r2SCAN+rVV10 run on clean W(110), bis(tert-butylimido)bis(dimethylamido)molybdenum adsorbed on a full inhibitor layer of aniline (bound by aniline → C6H6N* + ½ H2; 2.0 per nm²), 1.48 nm² supercell finished: shortest H–W distance between the molecule and the surface (H in the molecule, W in the surface) = 2.63 angstrom, vertical position of the precursor's Mo atom relative to the topmost non-hydrogen atom of the unperturbed layer, positive above = 3.5 angstrom, total Bader charge of the adsorbed molecule = -0.05 e
RPBE run on coincidence interface of tetragonal WSi2(110) with Ti-terminated TiN(111), near-coincidence 4:9 cell, rotated through 0.2°, TiN layer under 1.2% and 0.4% in-plane strain (remark: not checked against measurements; an idealized interface) finished: cleavage energy within the WSi2, with the interfacial WSi2 layer remaining attached = 3.77 J m⁻²